First-principles data

Cd1 Li2 P2 Zn1 in R3m | r²SCAN | ab-plane effective electron mass: 0.16 m0 | electron mass parallel to the c-axis: 0.17 m0